Within optB86b-vdW, SrPbMgH6 (P3m1, No. 156) is found to have a 50th-percentile optical transition energy of 4.308 eV.

Within r2SCAN, Cd4Mg3S2Se5 (R3m, No. 160) (biaxially strained by +1.2% in the (11-20) plane) is found to have a calculated minimum direct energy gap of 0.778 eV.

Within rVV10, CS2 (P4_2/mnm, No. 136) (remark: doubtful) is found to have an effective mass of electrons of 1.04 m₀.

Within rev-vdW-DF2, SnPt4S3Se7 (P3m1, No. 156) (biaxially strained by -0.75% in the (0001) plane) is found to have a density of electronic states g(E) within roughly 0.4 eV on either side of the Fermi level of 0.233 states/eV per atom, an E_strained − E_unstrained of 1.177 meV per atom and a half-trace of the in-plane stress tensor (compression negative) of -1.248 GPa.